First-principles data

PBEsol predicts that an A-step kink (close-packed edge, square microfacet) on (111) terraces of aluminum (Fm-3m, No. 225) (calculated on vicinal (15 13 23) with 9.3 Å wide terraces and a kink–kink distance of 12.8 Å, no reconstruction) (remark: the same calculation in r2SCAN+rVV10 missed its lab check; not converged with the slab's thickness or the k-mesh) has a formation energy per kink of 79 meV, an average thermal kink spacing estimated at 25 °C for non-interacting kinks of 3.4 nm, an average thermal kink spacing estimated at 200 °C for non-interacting kinks of 1.3 nm and an average thermal kink spacing estimated at 400 °C for non-interacting kinks of 0.84 nm.